DFT results

- Tl2PbGeS4 (Cc): r²SCAN+rVV10 (remark: the crystal is unstable) exothermicity of the O<sub>2</sub> uptake reaction 4.33 eV per molecule
- As<sub>2</sub>CoFeFr (P4/nmm): r2SCAN V/N 23 Å³ per atom
- cerium ruthenium silicide (CeRu3Si2) (No. 191): r2SCAN largest site-resolved magnetic moment 0.69 μB, volume magnetization μ<sub>0M</sub> 0.06 T, spin polarization ratio at the Fermi energy (absolute value) 31 %, lowest energy among non-FM spin configurations, referenced to FM 3 meV per magnetic atom
- CsTlHfF6 (P3m1): HSE06 computed E<sub>g</sub> 7.2 eV
- C<sub>2</sub>CaTc<sub>2</sub> (Fddd): r2SCAN V/N 14 Å³ per atom
- 1T'-molybdenum(IV) telluride: r²SCAN+D4 net magnetization 0.0 Bohr magnetons per atom
- potassium beryllium phosphate (P6<sub>3</sub>): HSE06 computed minimum direct band gap 7.47 eV
- Co<sub>3</sub>H (P-3m1): r2SCAN ρ 8.44 g/cm³, cohesive energy (E<sub>coh</sub>) 4.07 eV atom⁻¹, DOS at the Fermi level 0.554 per eV per atom
- RbNbO2 (P63/mmc): HSE06 computed minimum direct band gap 2.19 eV
- Sr2HoRuO6 (P21/c): r2SCAN ρ 6.57 g/cm³, formation energy with respect to competing phases -30 meV atom⁻¹
- B<sub>4</sub>Ir<sub>4</sub>K (I4/m): r2SCAN ρ 12.24 g/cm³, formation energy with respect to competing phases 86 meV atom⁻¹, cohesive energy (E<sub>coh</sub>) 6.23 eV atom⁻¹, DOS at the Fermi level 0.18 per eV per atom
- Ag<sub>3</sub>Cl<sub>2</sub>F<sub>4</sub> (C2/m): r2SCAN net magnetization 0.0 Bohr magnetons per atom
- B<sub>5</sub>CuSe<sub>4</sub> (I-4): HSE06 computed minimum direct band gap 2.63 eV
- ordered GaSb<sub>0.5</sub>As<sub>0.5</sub> (Pmc2<sub>1</sub>): r²SCAN+rVV10 V/N 25 Å³ per atom
- radium azide (P-1): r2SCAN E<sub>form</sub> -0.2 eV atom⁻¹
- Hf<sub>5</sub>Ir<sub>11</sub>Pd<sub>2</sub>Pt<sub>2</sub> (P4/mmm): r2SCAN ρ 19.37 g/cm³, cohesive energy (E<sub>coh</sub>) 7.38 eV atom⁻¹, DOS at the Fermi level 0.63 per eV per atom
- O<sub>5</sub>Rb<sub>2</sub>SiTi (C2/m): r2SCAN ρ 3.10 g/cm³, formation energy with respect to competing phases 42 meV atom⁻¹, cohesive energy (E<sub>coh</sub>) 5.56 eV atom⁻¹
- NiGa2 (Fm-3m), no spin: r2SCAN E<sub>form</sub> -0.3 eV atom⁻¹
- BrEu<sub>3</sub>F<sub>4</sub>I (I4mm): r²SCAN+rVV10 (remark: the magnetic order is undecided) largest site-resolved magnetic moment 6.78 μB, volume magnetization μ<sub>0M</sub> 1.30 T, lowest energy among non-FM spin configurations, referenced to FM 0.0 meV per magnetic atom
- Pt2VGa (I4/mmm): r2SCAN net magnetization 0.0 Bohr magnetons per atom
- Co5(PO4)3 (P1): r2SCAN ρ 3.48 g/cm³, cohesive energy (E<sub>coh</sub>) 5.11 eV atom⁻¹
- beta-bismuth tetratitanate: r2SCAN ρ 6.29 g/cm³, formation energy with respect to competing phases -2 meV atom⁻¹, cohesive energy (E<sub>coh</sub>) 5.96 eV atom⁻¹ [lab value: Bi2Ti4O11 (C2/c): density 6.1 g/cm³ (single crystal, pycnometric)]
- F<sub>2</sub>FeHO (I4<sub>1</sub>/amd): r²SCAN+U ρ 2.56 g/cm³, formation energy with respect to competing phases 31 meV atom⁻¹
- Ca<sub>2</sub>MnPdSi (Cmcm): r2SCAN net magnetization 0.0 Bohr magnetons per atom